{"formula": "orthorhombic CsRbGa2BrCl5", "sg": "Imm2", "xc": "DFT-LDA", "volume [Å³/atom]": 26.5}
{"formula": "tetragonal In2GaAlAs4", "sg": "I-4", "xc": "PET-OMAD-S (machine-learned potential)", "volume [Å³/atom]": 25.4}
{"formula": "monoclinic HfGeSiO6", "sg": "P2", "xc": "r2SCAN meta-GGA", "volume [Å³/atom]": 17.9}
{"formula": "hexagonal LaAu2", "sg": "P6/mmm", "xc": "PET-OMat-S (machine-learned potential)", "volume [Å³/atom]": 24.5}